Task: estimate the rev-vdW-DF2 result for triclinic selenium monosulfide (SeS) (space group P1) (+3% biaxial strain in the (001) plane) (remark: doubtful: it relaxed to a cell whose proportions differ from the given one's by over 8%).
Answer: harmonic average of the effective mass of holes over crystal directions 0.462 m_0, E_strain 2.362 meV/atom and mean in-plane stress (negative in compression) 0.563 GPa